Co₈Al₁₆O [F4̄3m, #216] (NM calculation) was studied in r2SCAN, where its average volume per atom equals 13.0 Å3/atom. ZnNi₇Ge₁₂O₃₂ [Cm, #8] was studied in r2SCAN+U, where its average volume per atom equals 10.2 Å3/atom.